Simulation summary

zinc manganese selenide Zn4MnSe5 (space group Cm) / r2SCAN shifted to the HSE06 gap / refractive index for 589 nm light polarised at an angle of 29° to the a-axis: 2.60 / 589 nm refractive index for polarization 59° off the c-axis: 2.61 / RI at 589 nm (vibration direction 9° from b): 2.61
titanium nitride Ti3N2 (space group P-3m1) / DFT-r2SCAN / R(450 nm): 58 % / R(550 nm): 60 % / R(633 nm): 60 % / R(650 nm): 60 %
Ti5Mn3 intermetallic (space group P4/mmm) / DFT-r2SCAN / modulus of rigidity: 38.7 GPa / E: 105 GPa / Poisson's ratio (μ): 0.36 / D_calc: 5.81 g/cm^3 / modulus of hydrostatic compression: 122 GPa / A^U: 2.4
FeCuP (space group P4/nmm) / DFT-r2SCAN / free-carrier plasma frequency: 1.90 eV / vF,rms: 2.86 ×10⁵ m/s / resistivity–mean free path product (ρλ): 43.2 ×10⁻¹⁶ Ω m² / plasma frequency along the direction where it is lowest: 1.26 eV / max. plasma freq.: 2.14 eV / best-axis ρλ: 34.7 ×10⁻¹⁶ Ω m²